Computed values

crystal; case; functional; remark; result
OH-terminated amorphous SiO₂ (4.1 OH/nm²); reaction OH* + CF3COOH → O2CCF3* + H2O (surface group's replacement), 1.45 nm² cell; rev-vdW-DF2//r2SCAN+rVV10; "not checked against measurements; one patch of a glass that a learned potential made"; "surface reaction barrier from the adsorbed reactant, E_act 1.09 eV; transition state energy with respect to the isolated reactants 0.17 eV; activation energy of the reverse reaction starting from the adsorbed products 0.59 eV"
Si(100)-(2×1):H with one H on each dimer atom; etch step (*Si)2(*SiH)SiH + H2O(g) + H2O(g) → (*Si)2SiH(OH) + *SiH2 + H2O(g) (H2O breaking the Si-Si dimer bond, with a second H2O as the proton's relay), 1.18 nm² cell; r2SCAN+rVV10; this method missed its lab check on barriers; "forward activation barrier starting from the adsorbed reactant 1.16 eV; TS energy relative to separated reactants 0.59 eV; Ea,rev (from the adsorbed products) 1.69 eV"